First-principles data

As2 Sb4 Se3 (C2/m) by r²SCAN+rVV10 → formation energy -0.09 eV/atom